Compound  Symmetry  Theory  Result
LiAcCl4  I41/a  r2SCAN+rVV10  mean Bader charge (Li) 0.91 e; mean Bader charge (Ac) 2.29 e; mean Bader charge (Cl) -0.80 e
KPbCl3  Cmcm  r2SCAN+rVV10  mean Bader charge (K) 0.87 e; mean Bader charge (Pb) 1.32 e; mean Bader charge (Cl) -0.73 e
Sc3Pd4Al  I4/mmm  r²SCAN  mean Bader charge (Sc) 1.62 e; mean Bader charge (Pd) -1.51 e; mean Bader charge (Al) 1.19 e
FeNiTe2  P-4m2  r2SCAN+rVV10  mean Bader charge (Ni) -0.03 e; mean Bader charge (Fe) 0.59 e; mean Bader charge (Te) -0.28 e
YCe2N3  Immm  r²SCAN  mean Bader charge (Ce) 1.78 e; mean Bader charge (Y) 1.91 e; mean Bader charge (N) -1.82 e
FeCr2O10N  C2/m  r2SCAN+U+rVV10  mean Bader charge (Fe) 2.02 e; mean Bader charge (Cr) 2.21 e; mean Bader charge (N) 1.03 e; mean Bader charge (O) -0.75 e
Cu5Ge2Se7  C2  r²SCAN  mean Bader charge (Cu) 0.45 e; mean Bader charge (Ge) 0.93 e; mean Bader charge (Se) -0.58 e
Al5Cu4Ni  C2/m  r²SCAN  mean Bader charge (Ni) -1.91 e; mean Bader charge (Cu) -1.45 e; mean Bader charge (Al) 1.54 e
Pd8SnBi2  Immm  r²SCAN  mean Bader charge (Pd) -0.25 e; mean Bader charge (Sn) 0.84 e; mean Bader charge (Bi) 0.58 e
SmRb3P2S8  P21  r2SCAN+rVV10  mean Bader charge (Rb) 0.84 e; mean Bader charge (Sm) 1.97 e; mean Bader charge (P) 1.63 e; mean Bader charge (S) -0.97 e
Pd2HfTe3  P21/m  r2SCAN+rVV10  mean Bader charge (Pd) -0.39 e; mean Bader charge (Hf) 1.76 e; mean Bader charge (Te) -0.32 e
GaRh5Mg2P2  P4/mbm  r²SCAN  mean Bader charge (Mg) 1.66 e; mean Bader charge (Rh) -0.63 e; mean Bader charge (Ga) 0.37 e; mean Bader charge (P) -0.28 e
SnGaAu2Ba  P4/nmm  r²SCAN  mean Bader charge (Ba) 1.31 e; mean Bader charge (Au) -0.98 e; mean Bader charge (Ga) 0.34 e; mean Bader charge (Sn) 0.30 e
Ba3AgAl4  Pmmn  r²SCAN  mean Bader charge (Ba) 1.16 e; mean Bader charge (Ag) -1.36 e; mean Bader charge (Al) -0.53 e
ScLaO2Te  Cmcm  r²SCAN  mean Bader charge (La) 2.00 e; mean Bader charge (Sc) 2.02 e; mean Bader charge (O) -1.37 e; mean Bader charge (Te) -1.28 e
Mn8La21Si7C12  Fm-3m  r²SCAN  mean Bader charge (La) 1.42 e; mean Bader charge (Mn) 0.49 e; mean Bader charge (Si) -2.05 e; mean Bader charge (C) -1.62 e